Simulation summary

Crystal; Symmetry; Method; Magnetization M [μB per atom]
MnRuAl3; #99; r²SCAN; 0.2